| Formula | Symmetry | System | Method | Result |
|---|---|---|---|---|
| MgCo3O4 | P2/m, #10 | -3.6% uniaxial strain along [010] | DFT (PBEsol) | longest Mg–neighbour distance in the first coordination sphere 2.083 Å; ⟨ε⊥⟩ 1.011 % |
| Mg3SeTe2 | Imm2, #44 | -1.5% uniaxial strain along [100] | DFT (PBEsol) | longest Mg–neighbour distance in the first coordination sphere 2.787 Å; ⟨ε⊥⟩ 0.523 % |
| β-NaFeO2-type MgSiN2 | - | +1% uniaxial strain along [100] | DFT (PBE) | longest Mg–neighbour distance in the first coordination sphere 2.138 Å; ⟨ε⊥⟩ -0.253 % |
| MgSiO3 | Pbcn, #60 | -4.5% biaxial strain in the (010) plane | DFT-LDA | longest Mg–neighbour distance in the first coordination sphere 2.240 Å; ε⊥ (normal to the (010) plane) 4.779 % |
| ordered Mg0.5Cd0.5S0.5Se0.5 | Pmm2, #25 | - | DFT (PBEsol) | longest Mg–neighbour distance in the first coordination sphere 2.559 Å |
| ordered Mg0.25Zn0.75O | Pmm2, #25 | at 10 GPa | DFT (PBEsol) | longest Mg–neighbour distance in the first coordination sphere 1.926 Å; volume change -6.094 % |
| Mg3SnSe2Te2 | Pmmm, #47 | +2.25% uniaxial strain along [001] | r2SCAN meta-GGA | longest Mg–neighbour distance in the first coordination sphere 2.985 Å; ⟨ε⊥⟩ -0.549 % |
| ordered Mg0.5Cd0.5S0.25Se0.25Te0.5 | Pmm2, #25 | +0.5% biaxial strain in the (001) plane | r2SCAN meta-GGA | longest Mg–neighbour distance in the first coordination sphere 2.776 Å; ε⊥ (normal to the (001) plane) -0.736 % |
| ordered Mg0.2Zn0.8Se0.2Te0.8 | Imm2, #44 | +2.4% uniaxial strain along [001] | DFT (PBE) | longest Mg–neighbour distance in the first coordination sphere 2.797 Å; ⟨ε⊥⟩ -0.829 % |
| karrooite (MgTi2O5) | Cmcm | -1% biaxial strain in the (001) plane | DFT (PBE) | longest Mg–neighbour distance in the first coordination sphere 2.233 Å; ε⊥ (normal to the (001) plane) 0.812 % |
| ordered Mg0.5Cd0.5F2 | Cmmm, #65 | +3% biaxial strain in the (010) plane | DFT (PBEsol) | longest Mg–neighbour distance in the first coordination sphere 2.077 Å; ε⊥ (normal to the (010) plane) -1.212 % |
| MgZn2O3 | C2/m, #12 | -0.8% uniaxial strain along [100] | DFT (PBEsol) | longest Mg–neighbour distance in the first coordination sphere 2.117 Å; ⟨ε⊥⟩ 0.234 % |
| ordered Mg0.5Cd0.5WO3 | Pmn21, #31 | -2.4% biaxial strain in the (010) plane | DFT (PBEsol) | longest Mg–neighbour distance in the first coordination sphere 2.486 Å; ε⊥ (normal to the (010) plane) 2.739 % |
| ordered Mg0.8Cd0.2O | Immm, #71 | - | DFT (PBEsol) | longest Mg–neighbour distance in the first coordination sphere 2.213 Å |
| MgPb2S2Se | Immm, #71 | -2.4% biaxial strain in the (001) plane | DFT (PBE) | longest Mg–neighbour distance in the first coordination sphere 2.874 Å; ε⊥ (normal to the (001) plane) 1.777 % |
| ordered Mg0.125Zn0.875O | Cm, #8 | +1% uniaxial strain along [100] | DFT (PBEsol) | longest Mg–neighbour distance in the first coordination sphere 1.980 Å; ⟨ε⊥⟩ -0.343 % |
| Rb2Mg8YLuSb8 | C2/m, #12 | -2% biaxial strain in the (001) plane | DFT (PBEsol) | longest Mg–neighbour distance in the first coordination sphere 3.313 Å; ε⊥ (normal to the (001) plane) 1.447 % |
| ordered Mg0.5Cd0.25Zn0.25O | C2/m, #12 | -2% biaxial strain in the (100) plane | DFT (PBEsol) | longest Mg–neighbour distance in the first coordination sphere 2.215 Å; ε⊥ (normal to the (100) plane) 1.614 % |
| Mg3CdZn2O6 | Cm | -1.2% biaxial strain in the (001) plane | DFT (PBEsol) | longest Mg–neighbour distance in the first coordination sphere 1.992 Å; ε⊥ (normal to the (001) plane) 1.345 % |
| Mg2Cd | Cmcm, #63 | +2.4% uniaxial strain along [010] | DFT (PBE) | longest Mg–neighbour distance in the first coordination sphere 3.241 Å; ⟨ε⊥⟩ -0.578 % |
| Mg3FeSi2O8 | Pmc21, #26 | -1% biaxial strain in the (001) plane | r2SCAN meta-GGA | longest Mg–neighbour distance in the first coordination sphere 2.189 Å; ε⊥ (normal to the (001) plane) 0.871 % |
| MgCd2Zn2Te5 | Imm2 | - | DFT (PBEsol) | longest Mg–neighbour distance in the first coordination sphere 2.778 Å |
| ordered Mg0.6Zn0.4O | C2/m, #12 | -0.8% biaxial strain in the (001) plane | DFT (PBE) | longest Mg–neighbour distance in the first coordination sphere 2.148 Å; ε⊥ (normal to the (001) plane) 0.629 % |
| BaMg14Ga | Amm2, #38 | -0.5% biaxial strain in the (010) plane | DFT-LDA | longest Mg–neighbour distance in the first coordination sphere 3.430 Å; ε⊥ (normal to the (010) plane) 0.395 % |